Task: estimate the ωB97X-D3(BJ) result for gaseous Cr(OAc)3⁺ (triplet, cation of: tris(acetato)chromium).
Answer: zero-point energy 4.242 eV

Q: What does ωB97X-D3(BJ) give for gaseous PtCpMe3 (name: (cyclopentadienyl)trimethylplatinum)?
A: The zero-point energy is 5.341 eV.

Task: estimate the ωB97X-D3(BJ) result for gaseous Cu(nacnac)(SMe2)⁻ (doublet, in loosely held pieces, anion of: (dimethyl sulfide)(N,N'-dimethyl-2,4-pentanediiminato)copper) (remark: the ion is at best metastable).
Answer: zero-point energy 7.369 eV

Task: estimate the ωB97X-D3(BJ) result for gaseous AsCl2(OiPr) (name: dichloro(isopropoxy)arsine).
Answer: zero-point energy 2.782 eV